First-principles data

Formula, Space group, Functional, Result
Pd12AlBi3, P4/mmm, r2SCAN meta-GGA, Pd 4d partial density of states at the Fermi level per eV per Pd atom 0.36; Al 3p partial density of states at the Fermi level per eV per Al atom 0.15; Bi 6s partial density of states at the Fermi level per eV per Bi atom 0.044; Bi 6p partial density of states at the Fermi level per eV per Bi atom 0.74
RaAg6Se4, I4/mmm, r2SCAN meta-GGA, Ag 4d partial density of states at the Fermi level per eV per Ag atom 0.005; Ra 6d partial density of states at the Fermi level per eV per Ra atom 0.001; Se 4p partial density of states at the Fermi level per eV per Se atom 0.021
Mn2C, Pbcn, r2SCAN meta-GGA, Mn 3d partial density of states at the Fermi level per eV per Mn atom 0.63; C 2p partial density of states at the Fermi level per eV per C atom 0.13
Mn5As4, Cmc21, r2SCAN meta-GGA, Mn 3d partial density of states at the Fermi level per eV per Mn atom 0.31; As 4s partial density of states at the Fermi level per eV per As atom 0.017; As 4p partial density of states at the Fermi level per eV per As atom 0.31
Ta2NbAu2, I4/mmm, r2SCAN meta-GGA, Ta 5d partial density of states at the Fermi level per eV per Ta atom 0.84; Nb 4d partial density of states at the Fermi level per eV per Nb atom 0.61; Au 5d partial density of states at the Fermi level per eV per Au atom 0.092
In2TaF8, P-1, r²SCAN+rVV10, In 5s partial density of states at the Fermi level per eV per In atom 0.55; In 5p partial density of states at the Fermi level per eV per In atom 0.095; Ta 5d partial density of states at the Fermi level per eV per Ta atom 0.062; F 2p partial density of states at the Fermi level per eV per F atom 0.032
W2RhIr, Pmm2, r2SCAN meta-GGA, W 5d partial density of states at the Fermi level per eV per W atom 0.70; Rh 4d partial density of states at the Fermi level per eV per Rh atom 0.42; Ir 5d partial density of states at the Fermi level per eV per Ir atom 0.39
La2Pd2Pt, Immm, r2SCAN meta-GGA, La 5d partial density of states at the Fermi level per eV per La atom 0.70; La 4f partial density of states at the Fermi level per eV per La atom 0.069; Pd 4d partial density of states at the Fermi level per eV per Pd atom 0.12; Pt 5d partial density of states at the Fermi level per eV per Pt atom 0.15
ScZr, Pmmn, r2SCAN meta-GGA, Sc 3d partial density of states at the Fermi level per eV per Sc atom 1.16; Zr 4d partial density of states at the Fermi level per eV per Zr atom 1.18
Zr2VZnN, P4/mmm, r2SCAN meta-GGA, Zr 4d partial density of states at the Fermi level per eV per Zr atom 0.24; V 3d partial density of states at the Fermi level per eV per V atom 0.19; Zn 3d partial density of states at the Fermi level per eV per Zn atom 0.007; N 2p partial density of states at the Fermi level per eV per N atom 0.010
VFe2Pt6, Fmmm, r2SCAN meta-GGA, V 3d partial density of states at the Fermi level per eV per V atom 0.71; Fe 3d partial density of states at the Fermi level per eV per Fe atom 0.80; Pt 5d partial density of states at the Fermi level per eV per Pt atom 0.34
La2Ir2Ge2C, C2/m, r2SCAN meta-GGA, La 5d partial density of states at the Fermi level per eV per La atom 0.79; La 4f partial density of states at the Fermi level per eV per La atom 0.14; Ir 5d partial density of states at the Fermi level per eV per Ir atom 0.53; Ge 4s partial density of states at the Fermi level per eV per Ge atom 0.033; Ge 4p partial density of states at the Fermi level per eV per Ge atom 0.32; C 2p partial density of states at the Fermi level per eV per C atom 0.24
ScPd6Sn2, C2/m, r2SCAN meta-GGA, Sc 3d partial density of states at the Fermi level per eV per Sc atom 0.43; Pd 4d partial density of states at the Fermi level per eV per Pd atom 0.21; Sn 5s partial density of states at the Fermi level per eV per Sn atom 0.056; Sn 5p partial density of states at the Fermi level per eV per Sn atom 0.38
Y2InGa2, P4/mbm, r2SCAN meta-GGA, Y 4d partial density of states at the Fermi level per eV per Y atom 0.82; In 5s partial density of states at the Fermi level per eV per In atom 0.054; In 5p partial density of states at the Fermi level per eV per In atom 0.19; Ga 4s partial density of states at the Fermi level per eV per Ga atom 0.039; Ga 4p partial density of states at the Fermi level per eV per Ga atom 0.40
YAg7Zn5, Imm2, r2SCAN meta-GGA, Y 4d partial density of states at the Fermi level per eV per Y atom 1.22; Ag 4d partial density of states at the Fermi level per eV per Ag atom 0.047; Zn 3d partial density of states at the Fermi level per eV per Zn atom 0.008
Pr7Co6Al7, P4/mbm, r2SCAN meta-GGA, Pr 5d partial density of states at the Fermi level per eV per Pr atom 0.46; Co 3d partial density of states at the Fermi level per eV per Co atom 0.51; Al 3p partial density of states at the Fermi level per eV per Al atom 0.23
Sn3Se3S, P21/m, r²SCAN+rVV10, Sn 5s partial density of states at the Fermi level per eV per Sn atom 0.014; Sn 5p partial density of states at the Fermi level per eV per Sn atom 0.006; Se 4p partial density of states at the Fermi level per eV per Se atom 0.025; S 3p partial density of states at the Fermi level per eV per S atom 0.003
CaCuSn2, Cmcm, r2SCAN meta-GGA, Ca 3d partial density of states at the Fermi level per eV per Ca atom 0.31; Cu 3d partial density of states at the Fermi level per eV per Cu atom 0.080; Sn 5s partial density of states at the Fermi level per eV per Sn atom 0.046; Sn 5p partial density of states at the Fermi level per eV per Sn atom 0.33
Cs3Ag2PdCl9, P-3m1, r²SCAN+rVV10, Ag 4d partial density of states at the Fermi level per eV per Ag atom 0.31; Pd 4d partial density of states at the Fermi level per eV per Pd atom 0.42; Cl 3p partial density of states at the Fermi level per eV per Cl atom 0.17
Ti3Nb3B4, Amm2, r2SCAN meta-GGA, Ti 3d partial density of states at the Fermi level per eV per Ti atom 1.34; Nb 4d partial density of states at the Fermi level per eV per Nb atom 0.82; B 2p partial density of states at the Fermi level per eV per B atom 0.16
Ca2PtCu3Sn4, P-4m2, r2SCAN meta-GGA, Ca 3d partial density of states at the Fermi level per eV per Ca atom 0.36; Pt 5d partial density of states at the Fermi level per eV per Pt atom 0.37; Cu 3d partial density of states at the Fermi level per eV per Cu atom 0.11; Sn 5s partial density of states at the Fermi level per eV per Sn atom 0.074; Sn 5p partial density of states at the Fermi level per eV per Sn atom 0.49
Ti6ON, P-31c, r2SCAN meta-GGA, Ti 3d partial density of states at the Fermi level per eV per Ti atom 0.60; O 2p partial density of states at the Fermi level per eV per O atom 0.024; N 2p partial density of states at the Fermi level per eV per N atom 0.031
Sr4PdPt, P4/mmm, r2SCAN meta-GGA, Sr 4d partial density of states at the Fermi level per eV per Sr atom 0.14; Pd 4d partial density of states at the Fermi level per eV per Pd atom 0.019; Pt 5d partial density of states at the Fermi level per eV per Pt atom 0.021
GdYbAg2, Fm-3m, r2SCAN meta-GGA, Gd 5d partial density of states at the Fermi level per eV per Gd atom 0.92; Gd 4f partial density of states at the Fermi level per eV per Gd atom 0.057; Yb 5d partial density of states at the Fermi level per eV per Yb atom 0.71; Yb 4f partial density of states at the Fermi level per eV per Yb atom 1.44; Ag 4d partial density of states at the Fermi level per eV per Ag atom 0.055